Task: estimate the PET-OMAD-S+D3(BJ) (machine-learned potential) result for MgHg3Sn2Se8 [C2].
Answer: lowest optical phonon frequency at Γ (imaginary shown as negative) 26.92 cm⁻¹

Task: estimate the DFT-PBEsol result for Nb6AlBi [Pm-3].
Answer: N(E) within ~0.2 eV of E$_{F}$ 1.276 states/eV per atom

Task: estimate the DFT (r2SCAN) result for In2AlAs3 [Pm] (+1.2% uniaxial strain along [100]).
Answer: hole conductivity effective mass (directional harmonic mean) 0.119 m_e, elastic strain energy 1.040 meV per atom and uniaxial stress (+ tensile, − compressive) 1.067 GPa

Task: estimate the PBE+D3(BJ) result for trigonal S$_{7}$SeSn$_{2}$V$_{2}$ [P3m1, trigonal] (under uniaxial strain of -2% in the [11$\bar{2}$0] direction).
Answer: magnetic moment per atom 0.17 μ_B/atom

Task: estimate the DFT-PBEsol result for rhombohedral C$_{5}$Si$_{4}$Sn [R3m, rhombohedral].
Answer: ΔE$_{f}$ 0.04 eV/atom

Task: estimate the DFT-PBEsol result for rhombohedral Al$_{2}$Ga$_{3}$Sb$_{5}$ [R3m, rhombohedral] (under uniaxial strain of -1.5% in the [1$\bar{1}$00] direction).
Answer: calculated energy gap 0.23 eV
In the lab, Al0.4Ga0.6Sb (alloy, F-43m) shows a band gap of 1.16 eV (300 K, cast ingot, p-type 8.6e17 to 2.8e18 cm-3, optical).

Task: estimate the PW91 result for Cu6AlGe [Pmm2].
Answer: N(E) within ~0.2 eV of E$_{F}$ 0.278 states/eV per atom

Task: estimate the DFT-PBE result for D022 hafnium trialuminide.
Answer: (ρλ)_ab 15.04 10⁻¹⁶ Ω m² and c-axis resistivity scaling figure of merit (ρ$_{0λ}$) 15.86 10⁻¹⁶ Ω m²